With r2SCAN+rVV10, we obtain for Sn2SbTe in R-3m a band centre from the Fermi level (filled shells, Sb 5p) of -2.89 eV, an electrons per atom (filled shells, Te 5s) of 1.8, a band centre from the Fermi level (filled shells, Te 5s) of -11.45 eV, an electrons per atom (filled shells, Te 5p) of 4.2 and a band centre from the Fermi level (filled shells, Te 5p) of -3.02 eV.
With r2SCAN meta-GGA, we obtain for Cu2ZnAl in P4/mmm a states at the Fermi level of 0.18 per eV per atom.
Calculations on Eu4OI6 in P63mc with r2SCAN+rVV10 yield a nearest neighbours (Eu–O) of 2.35 Å and a nearest neighbours (Eu–I) of 3.27 Å.
Calculations on V4CuAlC2 in P-6m2 with r2SCAN meta-GGA yield a states at the Fermi level per eV per atom of its element (V 3d) of 1.00, a states at the Fermi level per eV per atom of its element (Cu 3d) of 0.27, a states at the Fermi level per eV per atom of its element (Al 3p) of 0.060 and a states at the Fermi level per eV per atom of its element (C 2p) of 0.040.
Calculations on Mg2FeTeO6 in P1 with r2SCAN+U yield a bulk modulus of 154 GPa.
Calculations on Y4Ga2O9 in Pbcn with HSE06 hybrid DFT yield a computed band gap of 5.21 eV.
With r2SCAN+rVV10, we obtain for KCeCl5 in C2/c a band centre from the valence band top (filled shells, Cl 3p) of -1.20 eV.
Calculations on Ca3Mg7Sn4 in C2/m with r2SCAN meta-GGA yield a colour CIELAB (L*) of 79, a colour CIELAB (a*) of 1, a colour CIELAB (b*) of -3 and a colour CIELAB (C*) of 3.
With r2SCAN meta-GGA, we obtain for CaIn4Ga2 in P4/nbm a states at the Fermi level per eV per atom of its element (Ca 3d) of 0.36, a states at the Fermi level per eV per atom of its element (In 5s) of 0.082, a states at the Fermi level per eV per atom of its element (In 5p) of 0.20, a states at the Fermi level per eV per atom of its element (Ga 4s) of 0.042 and a states at the Fermi level per eV per atom of its element (Ga 4p) of 0.20.
Calculations on LaYCo2Sn2C in Cm with r2SCAN meta-GGA yield a states at the Fermi level of 0.55 per eV per atom.
With r2SCAN meta-GGA, we obtain for Mg4PdPt in C2/m a resistivity times mean free path along worst axis of 12.0 ×10⁻¹⁶ Ω m².
With r2SCAN+rVV10, we obtain for HgTl4OSe in P21/m a nearest neighbours (Tl–O) of 2.26 Å, a nearest neighbours (Tl–Se) of 3.08 Å and a nearest neighbours (Hg–Tl) of 3.26 Å.
Calculations on LiAc3B2O8 in P-3m1 with r2SCAN meta-GGA yield an energy above hull of 21 meV/atom, a cohesive energy of 6.62 eV/atom, a density of 8.32 g/cm³ and a formation energy with spin-orbit coupling of -3.238 eV/atom.
With r2SCAN meta-GGA, we obtain for Ca3Ta4O12F2 in R-3m an electrons per atom (filled shells, Ta 5d) of 2.3, a band centre from the valence band top (filled shells, Ta 5d) of -3.83 eV, an electrons per atom (filled shells, O 2p) of 5.0, a band centre from the valence band top (filled shells, O 2p) of -2.40 eV, an electrons per atom (filled shells, F 2p) of 5.8 and a band centre from the valence band top (filled shells, F 2p) of -3.75 eV.
Calculations on FeNiP in I-4m2 with r2SCAN meta-GGA yield a field gradient Vzz (P) of -0.94 ×10²¹ V/m² and a field gradient's asymmetry (P) of 0.00.
Calculations on YSc2Pd4In in R-3m with r2SCAN meta-GGA yield a width of hyperbolic range of 0.00 eV and a mean interband ε2 from 800 to 2500 nm of 33.